Computed values

* thermal ALD of Mo on Mo(111) from Mo(C6H6)2, then N2H4, doses: 10 Pa for 2 s then 100 Pa for 10 s, with 5 s purges: a mean-field microkinetic model on rev-vdW-DF2 (worse than guessing on published processes) (remark: this model missed its lab check; the model has no sink for the precursor's carbon, so any that stays limits growth; saturation is unsure, as dense layers rebuild the surface; no growth of Mo, with solid MoN favoured; that may be false, as this functional puts deposition too far uphill) net growth per cycle (GPC) of Mo at 100 °C 0.00 atoms/nm²
* Mo(PF₃)₆/Si₃H₈ thermal ALD of MoSi₂ on Mo/Si-terminated tetragonal MoSi₂(110), doses: 10 Pa for 2 s then 100 Pa for 10 s, with 5 s purges: a mean-field microkinetic model on r2SCAN+rVV10//rev-vdW-DF2 (worse than guessing on published processes) (remark: this model missed its lab check; no growth of MoSi2; that may be false, as this functional puts deposition too far uphill) net growth per cycle (GPC) of Mo at 400 °C 0.00 atoms/nm², net growth per cycle (GPC) of Si at 400 °C 0.00 atoms/nm²